According to PBEsol on rescaled r²SCAN geometries, the Ga-O pair (Ga on Si's site and O off-centre on a vacant Ni site) in NiSi in Pnma (MnP type structure, 96-site supercell) (remark: not checked against measurements; may include binding to the vacancy beside O; only an order of magnitude, with no vibrational entropy) has a log10 of the equilibrium association constant K = [XY]/([X][Y]) in dilute solution at 100 °C (pair and free-solute concentrations per host atom) of 2.8 and a log10 of the equilibrium association constant K = [XY]/([X][Y]) in dilute solution at 400 °C (pair and free-solute concentrations per host atom) of 1.9.